Simulation summary

Formula  Space group  System  Theory  Work function [eV]
tetragonal Au5MgSr(100)  No. 119  10.7 Å film  r²SCAN+SOC  4.4
cubic Ga2Ti3N(001)  No. 213  5.1 Å film  HSE06  3.7
trigonal InZn2Sb2(11-20)  No. 164  8.6 Å film  HSE06  4.8
CaLa2Ru  C2/m  (100) surface, 18.8 Å film  HSE12  2.7